{"formula": "monoclinic Al₂B₃As₅", "sg": "Cm", "case": "carbon atom occupying an arsenic lattice site (C_As) (site 4 of 5), sublattice concentration 1/15", "xc": "DFT-PBEsol", "substitutional energy [eV]": 2.08}
{"formula": "cubic BN (boron nitride)", "sg": "F-43m", "case": "silicon atom occupying a nitrogen lattice site (Si_N), sublattice concentration 1/27", "xc": "PBE+D3", "remark": "doubtful: it includes the strain energy of another functional's geometry", "substitutional energy [eV]": 11.41}
{"formula": "monoclinic TiSiO₄ (titanium orthosilicate)", "sg": "P2", "case": "antimony atom occupying a titanium lattice site (Sb_Ti) (site 2 of 2), sublattice concentration 1/6", "xc": "DFT-r2SCAN", "remark": "doubtful: it includes the strain energy of another functional's geometry", "substitutional energy [eV]": 6.91}
{"formula": "trigonal ScAgP₂S₆", "sg": "P-31c", "case": "lanthanum atom occupying a scandium lattice site (La_Sc), sublattice concentration 1/4", "xc": "r²SCAN+D3(BJ)", "substitutional energy [eV]": -0.32}
{"formula": "trigonal ordered Si₀.₅Ge₀.₃₇₅Sn₀.₁₂₅", "sg": "P3m1", "case": "phosphorus atom occupying a tin lattice site (P_Sn), sublattice concentration 1/4", "xc": "MACE-MPA-0 (machine-learned potential)", "substitutional energy [eV]": -0.37}
{"formula": "trigonal Zr₂CN", "sg": "P-3m1", "case": "chlorine atom occupying a carbon lattice site (Cl_C) (site 2 of 2), sublattice concentration 1/9", "xc": "MACE-MPA-0 (machine-learned potential)", "substitutional energy [eV]": 0.31}
{"formula": "tetragonal K₂Se (potassium selenide)", "sg": "I4/mmm", "case": "phosphorus atom occupying a selenium lattice site (P_Se), +1.5% (001) epitaxial strain, dopant fraction 1/8", "xc": "BLYP+D3(BJ)", "remark": "doubtful: it includes the strain energy of another functional's geometry", "substitutional energy [eV]": 3.35}
{"formula": "rhombohedral Co₃GaSnS₂", "sg": "R-3m", "case": "aluminum atom occupying a gallium lattice site (Al_Ga), sublattice concentration 1/4", "xc": "DFT-PBE", "remark": "doubtful: it includes the strain energy of another functional's geometry", "substitutional energy [eV]": -0.24}
{"formula": "cubic CuAg₃Cl₄", "sg": "P-43m", "case": "magnesium atom occupying a copper lattice site (Mg_Cu), sublattice concentration 1/4", "xc": "PET-OMat-S+D3(BJ) (machine-learned potential)", "substitutional energy [eV]": -2.45}
{"formula": "monoclinic ordered Ga₀.₂Al₀.₈As", "sg": "Cm", "case": "sulfur atom occupying an arsenic lattice site (S_As) (next to 3 Al and 1 Ga), sublattice concentration 1/15", "xc": "DFT-PBEsol", "substitutional energy [eV]": 0.13}
{"formula": "rutile-type silicon dioxide", "case": "aluminum atom occupying a silicon lattice site (Al_Si), sublattice concentration 1/8", "xc": "MACE-MPA-0 (machine-learned potential)", "substitutional energy [eV]": 0.46}
{"formula": "Pt2Al3", "sg": "P-3m1", "case": "Pd substituting for Pt, 1 in 12", "xc": "DFT-r2SCAN", "remark": "doubtful: it includes the strain energy of another functional's geometry", "substitutional energy [eV]": 0.69}